Computed values

[DFT (r2SCAN)] SnNbTi (Cmcm, No. 63), (010) facet: vacuum work function = 3.94 eV
[r²SCAN+rVV10] GaHfGe (Cmcm, No. 63), (021) facet: vacuum work function = 4.25 eV
[DFT (r2SCAN)] LaAgSb2 (P4/nmm), (103) surface: vacuum work function = 3.99 eV
[DFT (r2SCAN)] LiB6 (Pm-3m, No. 221), (211) facet: vacuum work function = 4.95 eV
[DFT (r2SCAN)] GaRh2Ge2 (P-3m1, No. 164), (11-20) facet: vacuum work function = 4.82 eV
[RPBE] Ni4B3 (C2/c), (53-1) surface, no spin: vacuum work function = 4.85 eV
[DFT (r2SCAN)] YMn2B6 (Immm), (121) surface, no spin: vacuum work function = 4.42 eV
[DFT (r2SCAN)] monoclinic Co4Al13 (C2/m), (11-2) surface, no spin: vacuum work function = 4.41 eV
[DFT (r2SCAN)] ZrCu6Si2 (P4/mmm), (103) surface: vacuum work function = 4.31 eV
[DFT (r2SCAN)] AlFe6Ge (R-3m, No. 166), (0001) facet: vacuum work function = 4.53 eV
[DFT (r2SCAN)] Ti6VO12 (R-3), (0001) surface: vacuum work function = 4.05 eV
[DFT-PBEsol] Al3Zr5N (P6_3/mcm, No. 193), (10-10) facet: vacuum work function = 4.53 eV
[DFT (r2SCAN)] Sc5Si2Bi2 (Cmce, No. 64), (100) facet: vacuum work function = 4.34 eV
[DFT-PBEsol] HfZrN2 (R-3m), (10-14) surface: vacuum work function = 2.33 eV
[DFT (r2SCAN)] Al2CoFe4 (R-3m, No. 166), (11-20) facet: vacuum work function = 4.71 eV
[DFT (r2SCAN)] C15 CaPt2 (Fd-3m), (100) surface: vacuum work function = 3.49 eV
[DFT (r2SCAN)] Fe5Ge (C2/m), (31-1) surface: vacuum work function = 3.84 eV
[DFT (r2SCAN)] Fe3Si2 (R-3m, No. 166), (01-12) facet: vacuum work function = 4.61 eV
[DFT-PBEsol] Tc5Si3 (I4/mcm, No. 140), (101) facet: vacuum work function = 4.88 eV
[DFT (r2SCAN)] Ir3Zr5 (P6_122, No. 178), (11-20) facet: vacuum work function = 3.27 eV
[DFT (r2SCAN)] TcTa3 (P4/mmm, No. 123), (102) facet: vacuum work function = 4.70 eV
[r²SCAN+rVV10] Er2SnTe (I41/amd), (100) surface: vacuum work function = 3.99 eV
[DFT (r2SCAN)] GaNbSi (Cmcm, No. 63), (151) facet: vacuum work function = 4.11 eV
[DFT (r2SCAN)] Cu5K2Te5 (Cmcm, No. 63), (021) facet: vacuum work function = 3.64 eV
[DFT (r2SCAN)] SrAu2Zn9 (I41/amd), (210) surface: vacuum work function = 3.84 eV
[DFT (r2SCAN)] TiZn2Ga (P4/mmm), (101) surface: vacuum work function = 4.17 eV
[DFT (r2SCAN)] Ni2Fe5 (I4/mmm, No. 139), (110) facet: vacuum work function = 4.84 eV
[DFT (r2SCAN)] IrTi3N (Imma, No. 74), (121) facet: vacuum work function = 2.85 eV
[DFT (r2SCAN)] Zn2PdBa3 (Pnma, No. 62), (101) facet: vacuum work function = 2.28 eV
[DFT (r2SCAN)] PtRe2Ti3 (P4/mmm, No. 123), (102) facet: vacuum work function = 4.16 eV
[r²SCAN+rVV10] Ti2HfO (Cmmm, No. 65), (021) facet: vacuum work function = 3.88 eV
[DFT-PBEsol] Ti2N (Cmcm, No. 63), (021) facet: vacuum work function = 3.23 eV